trigonal ScZrMo2C4 (scandium zirconium molybdenum carbide) (P-3m1, No. 164), spin-orbit: if heavy | linear response in r2SCAN | r2SCAN electron-phonon coupling constant λ including any spin-orbit correction: 0.83
hexagonal Rh9La3SiB5 (P-62m, No. 189), spin-orbit: if heavy | linear response in r2SCAN | r2SCAN electron-phonon coupling constant λ including any spin-orbit correction: 0.71
cubic Cu-Be compound CuBe (Pm-3m, No. 221), spin-orbit: if heavy | linear response in r2SCAN | r2SCAN electron-phonon coupling constant λ including any spin-orbit correction: 0.32
Ni3PdCd2Ga2 (P4/mmm), spin-orbit: if heavy | linear response in r2SCAN | r2SCAN electron-phonon coupling constant λ including any spin-orbit correction: 0.29